| Compound | System | Method | Remark | net Cu deposition per ALD cycle at 300 °C [atoms/nm²] | net Cu deposition per ALD cycle at 400 °C [atoms/nm²] |
|---|---|---|---|---|---|
| thermal atomic layer deposition of Cu on Cu(111) using [Cu(Me-amd)]2 followed by Si₂H₆ | doses: 10 Pa for 2 s then 100 Pa for 10 s, with 5 s purges, Me-amd: N,N'-dimethylacetamidinate | a mean-field microkinetic model on rev-vdW-DF2 (worse than guessing on published processes) | this model missed its lab check; the precursor already loosens a ligand as it lands; the model has no sink for the precursor's carbon, so any that stays limits growth; unlimited, CVD-like growth from an endless supply of gas, with solid Si3N4 favoured | 23000 | 240000 |